Calculated properties

zinc-blende AlP | LDA | theoretical E_g 1.42 eV; vs measured: band gap = 2.45 eV (300 K)
O6Pb3S (Cmcm) | rev-vdW-DF2 | theoretical E_g 2.66 eV